crystal & space group & case & method & remark & result \\
\hline
LaPt$_4$Si$_4$Th & No. 12 & neutral O interstitial (O$_{i}$), 30-atom host supercell, chemical potentials taken from the elemental phases & MACE-MPA-0 (machine-learned potential) & doubtful & formation energy -3.0 eV \\
LiRbSTeZn & No. 20 & - & PBEsol & doubtful: it relaxed to a cell whose proportions differ from the given one's by over 8% & mean electron effective mass 0.20 m_e \\
KNa$_3$O$_2$ & No. 74 & - & MACE-MPA-0 (machine-learned potential) & - & transverse speed of sound in a polycrystal 2.784 km/s; elastic Debye temperature 344.6 K \\
Se$_6$Sn$_3$Te$_2$Zr & No. 1 & - & HSE06+D3(BJ) & - & calculated band gap 0.0 eV \\
Br$_2$O$_2$Pb$_4$S & No. 12 & atomically thin sheet, 1L & r2SCAN+rVV10 & - & ionization energy 5.7 eV \\
KDP-type AsH$_6$NO$_4$ & - & W-for-As substitution (W$_{As}$), substituted fraction x = 1/4 & r2SCAN+D3(BJ) & - & net spin moment of the cell 1 μB \\
NaRuF6 & C2 & - & BLYP & - & calculated band gap 1.1 eV \\
Ag$_5$Al & - & slab model of the (11$\bar{2}$0) surface, thickness ≈ 9 Å, indexed as {110} in the underlying cubic cell, Au substituted for the outermost Ag & HISS & - & calculated band gap 0.0 eV \\
LaIrIn2 & Cmcm & - & rev-vdW-DF2 & doubtful: it includes the strain energy of another functional's geometry & formation energy -0.5 eV/atom \\
AlTi$_3$ & No. 194 & Ir-for-Al substitution (Ir$_{Al}$), substituted fraction x = 1/6 & rev-vdW-DF2 & - & calculated gap between filled and empty levels 0.000 eV \\
IrO$_2$(101) surface & No. 136 & 5.2 Å thick film & HSE06 & - & work function 5.5 eV \\
NiSc(110) surface & No. 221 & 13.3 Å thick film & PBEsol & - & surface energy 1.5 J/m2 \\